Calculated properties

We ran PBE on CoLaBN [P4/nmm, tetragonal] and found that its D_calc is 7.17 g/cm3, its energy above the convex hull of competing phases is -23 meV per atom, its cohesive energy is 6.12 eV atom⁻¹ and its density of states at the Fermi level is 0.25 per eV per atom. When Mn3Fe2O2F8 [Pbcn] is calculated with r²SCAN+U, the D_calc is 4.28 g/cm3 and the energy above the convex hull of competing phases is -1 meV per atom. When ThNiSi [I41md] is calculated with r²SCAN, the magnetic moment per atom is 0.00 μ_B/atom. We ran r²SCAN+rVV10 on LaNaS2 [P-3m1, trigonal] and found that its D_calc is 3.69 g/cm3 and its cohesive energy is 4.98 eV atom⁻¹. When orthorhombic PbBr2 is calculated with HSEsol, the magnetic moment per atom is 0.00 μ_B/atom. We ran PBE on AlKSeS [I212121, orthorhombic] and found that its ΔEf is -1.19 eV atom⁻¹. We ran r²SCAN+rVV10 on MoTaTe4 [Pm, monoclinic] and found that its magnetic moment per atom is 0.00 μ_B/atom. When MnKF4 [P21/c, monoclinic] is calculated with PBE, the D_calc is 2.93 g/cm3 and the cohesive energy is 4.21 eV atom⁻¹. When Na3AgP2O8 [C2/m, monoclinic] is calculated with r²SCAN, the magnetic moment per atom is 0.00 μ_B/atom. When AlNaSi2O6 jadeite is calculated with PBE, the magnetic moment per atom is 0.00 μ_B/atom. We ran r²SCAN on NaBC5 [Pm] and found that its mean atomic volume is 11.0 Å³ per atom. When Th2LaPS4 [Pna21, orthorhombic] is calculated with r²SCAN+rVV10, the ΔEf is -2.23 eV atom⁻¹. We ran r²SCAN on NaBe2BO3F2 [C2, monoclinic] and found that its mean atomic volume is 10.1 Å³ per atom. We ran optB86b-vdW on YOBr [P4/nmm, tetragonal] and found that its ΔEf is -3.09 eV atom⁻¹. We ran r²SCAN+U+rVV10 on TlMnO4H3 [C2, monoclinic] and found that its highest magnetic moment on any atom is 2.45 μ_B, its saturation magnetisation μ_0M_s is 0.00 T and its energy gain of the FM state over the most stable alternative spin configuration is -77 meV per magnetic atom. We ran r²SCAN+rVV10 on SrOHF [P63mc, hexagonal] and found that its magnetic moment per atom is 0.00 μ_B/atom.